Y3MoC3 [Cmcm]
functional: HSE12s
density of states within about 0.4 eV of the Fermi level: 0.374 states/eV per atom

RhPt2Zn [Cmmm], neutral Zn-on-Pt antisite, 32-atom cell
functional: HISS
density of states within about 0.4 eV of the Fermi level: 0.485 states/eV per atom

L12 TiPt3, Zr_Pt, 16.7% Zr
functional: LAK
density of states within about 0.4 eV of the Fermi level: 0.759 states/eV per atom

LaFeCoB2 [I-4m2], neutral B vacancy, 25-atom cell
functional: GGA-PBEsol
density of states within about 0.4 eV of the Fermi level: 0.759 states/eV per atom
spin polarisation near the Fermi level: -18.02 %
net spin moment of the cell: 2.4 μB
largest spin moment on one atom: 1.096 μB

Y8GeAs4S3 [R-3m], Al substituting for As (site 2 of 2), 1 in 8
functional: HSE06
density of states within about 0.4 eV of the Fermi level: 0.218 states/eV per atom

Sr2PdAg3Sb4 [P-4m2, #115], Ni_Ag (5-fold site), 6.67% Ni
functional: r²SCAN
density of states within about 0.4 eV of the Fermi level: 0.388 states/eV per atom

Ca3MgPd8 [R3m, #160], Cd_Ca (next to 3 Ca, 1 Mg and 12 Pd), 1 in 12
functional: HISS
remark: doubtful
density of states within about 0.4 eV of the Fermi level: 0.356 states/eV per atom

Cr3Ge [Pm-3n, #223], Pt_Ge, 1 in 8
functional: LDA
density of states within about 0.4 eV of the Fermi level: 0.801 states/eV per atom